CaTlSbBr2Cl4 (C2)
functional: HSE06 hybrid DFT
calculated Eg^dir: 3.895 eV